| Crystal | Symmetry | System | Functional | E_strain [meV per atom] | Average in-plane stress (tensile positive) [GPa] |
|---|---|---|---|---|---|
| TiTaAl6 | Cmmm, #65 | ε_biax = -1.5% in the (010) plane | EAM (force field) | 1.777 | -1.149 |